Computed values

| Crystal | System | Theory | Remark | Ligand uptake energy (negative = exothermic) [eV] |
|---|---|---|---|---|
| F-terminated m-ZrO<sub>2</sub>(-111) (18.0 F nm⁻²) | reaction Zr(Me2amd)* + F* + H(Me2amd)(g) → Zr(Me2amd)2* + HF(g) (Me2amd = N,N'-dimethylacetamidinate) at a top Zr atom (originally bonded to 6 F; already out on the surface, 6.4 Å from its lattice site), after surface restructuring, in a cell of 1.33 nm² | ωB97M-V//r2SCAN+rVV10 | not checked against measurements; includes a rearrangement of the surface; the last uptake includes an O atom's return to its site; the surface has many rebuilt forms, and lower ones may exist; the surface is metastable, as it has a lower form | -0.46 |